Simulation summary

According to DFT-r2SCAN, a Ga atom (bonded to 5 O; 3.53 Å from the defect) at an O vacancy holding one H (charge -1; as H on metal; the missing O was bonded to 3 Ga; nearest metals Ga at 1.3 Å, Ga at 2.0 Å, Ga at 2.4 Å, Ga at 3.0 Å and Ga at 3.5 Å) in amorphous oxide of Ga and Zn in the atomic ratio 5:1 (remark: such values missed their lab check; a learned potential made the glass; metals trap two of the electrons, and in HSE06 such forms are almost never as stable as charge +1) has a ⁷¹Ga QCC (C_Q) of 11.8 MHz and an electric-field-gradient (EFG) asymmetry η of 0.81.

According to DFT-r2SCAN, N1 Nb1 in Fm-3m (under (110)[1-10] shear, all other stress components relaxed) (remark: in r2SCAN the structure is unstable, or nearly so, even before it's strained) has a true stress in shear at 21% strain of 25.0 GPa.